Calculated properties

| Compound | Space group | System | Theory | Remark | Near-Fermi-level density of states (DOS, window half-width ≈ 0.4 eV) [states/eV per atom] |
|---|---|---|---|---|---|
| ordered TaW0.75Mo0.25 | Pmmm, no. 47 | Hf at the Ta position (HfTa) (next to 4 Mo and 4 W), substitution level 1/16 | GGA-PBEsol | - | 0.807 |
| Y6GaAs2Se3 | C2/m, no. 12 | neutral antisite Ga on the Se sublattice (GaSe) (site 1 of 2), simulation box of 36 atoms | HSE | - | 0.224 |
| Pd2Zn3 | R-3m, no. 166 | Hg at the Zn position (HgZn) (next to 6 Pd and 8 Zn), substitution level 1/21 | HSE | doubtful | 0.185 |
| CuGe2P3 | Imm2 | - | LDA | - | 0.117 |